Simulation summary

L12 Pt<sub>3</sub>Sn, uniaxial [111] strain of -1%
functional: revTPSS
near-Fermi-level density of states (DOS, window half-width ≈ 0.2 eV): 0.305 states/eV per atom
average Fermi velocity: 3.125 10⁵ m/s
total energy per atom referenced to zero strain: 1.148 meV atom⁻¹
longitudinal stress in uniaxial tension (+) or compression (−): -2.363 GPa

KZnCl<sub>3</sub> (Pm-3m, cubic)
functional: HSE03
computed lowest direct bandgap: 3.346 eV

CdSnZn<sub>2</sub>Te<sub>4</sub> (I-4, tetragonal)
functional: PBE0
computed band gap E<sub>g</sub>: 1.5 eV

CaPtAs<sub>2</sub> (Cmcm, orthorhombic)
functional: PET-OMat-S (machine-learned potential)
ΔE<sub>f</sub>: -0.8 eV per atom

RbAu2PSe4 (I222), +1.5% biaxial strain in the (001) plane
functional: HSE06
lattice parameter along the a axis: 6.533 angstrom
cell parameter along the b axis: 8.654 angstrom
cell length c: 8.914 angstrom
volumetric mass density: 5.445 g/cm^3
mean nearest-neighbour (NN) spacing: 2.464 angstrom
shortest Se–neighbor distance in the first coordination shell: 2.237 angstrom

AgCu<sub>2</sub> (Cmcm, orthorhombic), +1.5% shear deformation between [100] and [010]
functional: MACE-MPA-0 (machine-learned potential)
total energy per atom referenced to zero strain: 0.465 meV atom⁻¹
tangential stress: 0.704 GPa

CoNiSi<sub>2</sub> (Pmc2<sub>1</sub>, orthorhombic), +1% equibiaxial strain in (001), other strain components zero
functional: PBEsol
near-Fermi-level density of states (DOS, window half-width ≈ 0.2 eV): 0.343 states/eV per atom
total energy per atom referenced to zero strain: 2.949 meV atom⁻¹
mean in-plane normal stress in the tension-positive convention: 4.035 GPa

Pb<sub>4</sub>HgS<sub>5</sub> (R-3m, rhombohedral)
functional: LDA
remark: doubtful: it includes the strain energy of another functional's geometry
ΔE<sub>f</sub>: -0.6 eV per atom

Mn<sub>3</sub>Sn (P6<sub>3</sub>/mmc, hexagonal), +2.4% shear deformation between [0001] and [1-100]
functional: PBEsol
net magnetic moment μ: 1.2 μB per atom

GaAlBAs<sub>3</sub> (Cm, monoclinic)
functional: PBEsol
ΔE<sub>f</sub>: -0.1 eV per atom

SrAuBi (P63/mmc)
functional: WC
VRH shear modulus G: 24.80 GPa
VRH-averaged elastic modulus E: 63.46 GPa
second-order elastic constant C<sub>11</sub>: 118.1 GPa
second-order elastic constant C<sub>12</sub>: 62.52 GPa
second-order elastic constant C<sub>13</sub>: 19.72 GPa
second-order elastic constant C<sub>33</sub>: 50.86 GPa

Zn<sub>4</sub>S<sub>3</sub>Te (R3m, rhombohedral), at a pressure of 2 GPa
functional: PET-MAD-S 1.6 (machine-learned potential)
mean atomic volume: 21 Å³/atom